DFT results

Within PBEsol on HSE06 geometries, the H–vacancy complex (H_i–Vac_Ge) in tetragonal GeO2 (charge -2, spin 1/2, about Cs symmetry, nucleus: Ge with 6 O at 1.76 to 1.97 Å, 1.91 Å from the atom with the most spin) is found to have an e²qQ/h of ⁷³Ge of 23.8 MHz and a ∫(ρ↑ − ρ↓) dV over the atom's Voronoi cell of -0.007 electrons.